Calculated properties

Calculations on N2 Ta1 V1 (No. 174) with GGA-PBE yield a calculated density of 10.37 g/cm³, a ⟨d_NN⟩ of 2.045 angstrom, a lattice parameter along the a axis of 5.084 angstrom, a c-axis length of 5.579 angstrom and an avg. distance from V to its 6 NNs of 2.079 angstrom.
Calculations on Al3 As1 In1 N2 P1 (No. 6) with GGA-PBE yield a calculated density of 3.980 g/cm³, a ⟨d_NN⟩ of 2.060 angstrom, a lattice parameter along the a axis of 6.009 angstrom, a length of lattice vector b of 3.601 angstrom, a c-axis length of 6.356 angstrom and a conventional unit cell angle β of 90.27 °.
Calculations on Fe1 La4 Mn1 Ru2 Si4 (No. 121) with GGA-PBE yield a calculated density of 6.442 g/cm³, a ⟨d_NN⟩ of 2.624 angstrom, a lattice parameter along the a axis of 5.890 angstrom, a c-axis length of 14.58 angstrom, an avg. distance from Fe to its 4 NNs of 2.360 angstrom and an avg. distance from Mn to its 4 NNs of 2.472 angstrom.
With GGA-PBEsol, we obtain for Rb2ZnNiCl6 (P-3m1) a calculated density of 3.451 g/cm³, a ⟨d_NN⟩ of 2.601 angstrom, a lattice parameter along the a axis of 6.921 angstrom, a c-axis length of 5.888 angstrom, an avg. distance from Ni to its 6 NNs of 2.379 angstrom and an avg. distance from Zn to its 6 NNs of 2.435 angstrom.
Calculations on Ba1 I4 O2 Sr3 (No. 8) with GGA-PBE yield a calculated density of 4.547 g/cm³, a ⟨d_NN⟩ of 2.818 angstrom, a lattice parameter along the a axis of 15.13 angstrom, a length of lattice vector b of 6.628 angstrom, a c-axis length of 7.775 angstrom and a conventional unit cell angle β of 118.3 °.
With GGA-PBE, we obtain for Sn2Ge2TeSe3 (Cm) a calculated density of 5.570 g/cm³, a ⟨d_NN⟩ of 2.735 angstrom, a lattice parameter along the a axis of 8.642 angstrom, a length of lattice vector b of 8.396 angstrom, a c-axis length of 7.353 angstrom and a conventional unit cell angle β of 123.4 °.
Calculations on Pb1 S1 Se3 Sn3 (No. 123) with r²SCAN yield a calculated density of 6.371 g/cm³, a ⟨d_NN⟩ of 3.001 angstrom, a lattice parameter along the a axis of 6.013 angstrom, a c-axis length of 6.001 angstrom, an avg. distance from Se to its 6 NNs of 3.004 angstrom and an avg. distance from S to its 6 NNs of 3.004 angstrom.
Calculations on Ga1 In1 Te2 (No. 23) with GGA-PBE yield a calculated density of 5.905 g/cm³, a ⟨d_NN⟩ of 2.906 angstrom, a lattice parameter along the a axis of 6.986 angstrom, a length of lattice vector b of 8.371 angstrom, a c-axis length of 8.459 angstrom and an avg. distance from In to its 4 NNs of 3.174 angstrom.
With GGA-PBEsol, we obtain for Al2 Li1 Na1 O12 Si4 (No. 5) a calculated density of 3.219 g/cm³, a ⟨d_NN⟩ of 1.703 angstrom, a lattice parameter along the a axis of 9.465 angstrom, a length of lattice vector b of 8.524 angstrom, a c-axis length of 5.248 angstrom and a conventional unit cell angle β of 109.0 °.
With r²SCAN, we obtain for C2 Hf1 N4 Ru1 Ti4 (No. 5) a calculated density of 7.524 g/cm³, a ⟨d_NN⟩ of 2.092 angstrom, a lattice parameter along the a axis of 5.303 angstrom, a length of lattice vector b of 9.245 angstrom, a c-axis length of 5.263 angstrom and a conventional unit cell angle β of 109.5 °.
Calculations on C2 Ge1 Re4 Si1 Y2 (No. 38) with r²SCAN yield a calculated density of 11.00 g/cm³, a ⟨d_NN⟩ of 2.207 angstrom, a lattice parameter along the a axis of 7.349 angstrom, a length of lattice vector b of 3.963 angstrom, a c-axis length of 10.86 angstrom and an avg. distance from Si to its 6 NNs of 2.476 angstrom.
With GGA-PBEsol, we obtain for Br1 Cl1 Cs2 (No. 123) a calculated density of 4.392 g/cm³, a ⟨d_NN⟩ of 3.604 angstrom, an avg. distance from Cl to its 8 NNs of 3.604 angstrom and an avg. distance from Br to its 8 NNs of 3.604 angstrom.
Calculations on Nb1 O8 Ti2 W1 (No. 8) with r²SCAN yield a calculated density of 5.576 g/cm³, a ⟨d_NN⟩ of 1.890 angstrom, a lattice parameter along the a axis of 12.53 angstrom, a length of lattice vector b of 3.848 angstrom, a c-axis length of 6.598 angstrom and a conventional unit cell angle β of 110.5 °.
With GGA-PBEsol, we obtain for SnGeSc2In2Se8 (C222) a calculated density of 5.574 g/cm³, a ⟨d_NN⟩ of 2.716 angstrom, a lattice parameter along the a axis of 7.848 angstrom, a length of lattice vector b of 11.06 angstrom, a c-axis length of 7.842 angstrom and an avg. distance from Ge to its 6 NNs of 2.716 angstrom.
Calculations on Zn2In2Se3S (P4/mmm) with r²SCAN yield a calculated density of 6.161 g/cm³, a ⟨d_NN⟩ of 2.765 angstrom, a lattice parameter along the a axis of 5.530 angstrom, a c-axis length of 5.547 angstrom, an avg. distance from In to its 6 NNs of 2.768 angstrom and an avg. distance from Zn to its 6 NNs of 2.768 angstrom.
Calculations on ZrPtSiGe (Pmn21) with GGA-PBE yield a calculated density of 9.236 g/cm³, a ⟨d_NN⟩ of 2.568 angstrom, a lattice parameter along the a axis of 4.050 angstrom, a length of lattice vector b of 6.177 angstrom, a c-axis length of 5.563 angstrom and an avg. distance from Si to its 10 NNs of 2.831 angstrom.